DFT results

With PBEsol, we obtain for rhodium gallium oxide (RhGaO4) (I4_1md, tetragonal) a calculated band gap of 0.0 eV.